DFT results

EtSH adsorbed on bare α-Al2O3(1-102) (coverage 0.82 per nm², intact) was studied in r2SCAN+rVV10 (remark: at best metastable, as a reacted form is lower in r2SCAN+rVV10), where its shortest bond from adsorbate S to surface Al equals 2.44 Å, its shortest hydrogen bond (S-H···O, from the adsorbate's H to the acceptor) equals 1.75 Å and its largest change in S-H bond length on adsorption equals 0.051 Å.